We ran r2SCAN+rVV10 on the band of the Si-O stretch of OH bonded to Si (the lower in wavenumber of 2 such; 2 modes per cell) at the reacting site after the step O-H* + Si(nPr)(OMe)3 → O-Si(OMe)3* + C3H8 on a-SiO₂ surface at a coverage of 4.1 OH/nm² (cell area 1.5 nm²) (remark: not checked against measurements; one small patch, and a learned potential made the glass; the product may have lower forms) and found that its out-of-plane IR intensity per cell is 66 km/mol. We ran r2SCAN+rVV10 on the band of the Si-N stretch of NH2 bonded to Hf and Si (one mode per cell) at the reacting site after the step N-Hf(NH2)(NEtMe)2* + NH3 → N-Hf(NH2)2(NEtMe)* + HNEtMe (earlier: Hf(NEtMe)4 binds at N-H and loses NEtMe as HNEtMe, then NH3 replaces the grafted group's NEtMe with NH2, releasing HNEtMe) on β-Si3N4(0001) with 6.0 NH2 and 6.0 NH per nm² (1.5 nm² cell) (remark: not checked against measurements; the product may have lower forms) and found that its out-of-plane IR intensity per cell is 38 km/mol. When the band of the torsion of OH bonded to Hf (mixed with the Hf-O stretch of OH bonded to Hf; motion of the slab's own bonds; 2 modes per cell) at the reacting site before the step O-H* + MoF6 → O-MoF5* + HF on hydroxyl-terminated monoclinic HfO₂(1̄11) with 2.3 terminal and 2.3 bridged OH per nm² (cell area 1.3 nm²) is calculated with GGA-PBEsol (remark: not checked against measurements; other bonds also changed, which the equation doesn't show; less sure, as it couples to atoms that were held), the out-of-plane IR intensity per cell is 49 km/mol.